Within r2SCAN+rVV10, monoclinic ScGa2AlN4 (space group #6) (2 GPa) (remark: doubtful) is found to have a hole conductivity effective mass (directional harmonic mean) of 0.655 m_0.